Simulation summary

When MnAu2Sn3 [P63/mmc] is calculated with DFT-r2SCAN, the E_f is -0.12 eV/atom. We ran DFT-r2SCAN on MnFeGe2 [P4/mmm, No. 123] and found that its E_f is 0.11 eV/atom. We ran r2SCAN+rVV10 on ZrV2S5 [P-1, No. 2] and found that its E_f is -1.43 eV/atom. When GeSb2Se5 [P2/m, No. 10] is calculated with r2SCAN+rVV10, the E_f is -0.24 eV/atom. We ran r2SCAN+rVV10 on Bi2IrO7 [Imma, No. 74] and found that its E_f is -0.85 eV/atom. When Cu3SiO4 [I-42m] is calculated with r2SCAN+U, the E_f is -1.48 eV/atom. When Zn3NiO4 [Cm] is calculated with r2SCAN+U, the E_f is -1.51 eV/atom. When Sc2SnO5 [P-1, No. 2] (without spin polarization) is calculated with DFT-r2SCAN, the E_f is -3.06 eV/atom.